DFT results

solid Co(hfac)2(H2O)2, molecular crystal in the C2/c structure, primitive cell of 2 formula units | rev-vdW-DF2 (remark: this method missed its lab check on differences between like compounds; the crystal has an imaginary mode) | change in zero-point vibrational energy (ZPVE) upon sublimation -6.7 kJ/mol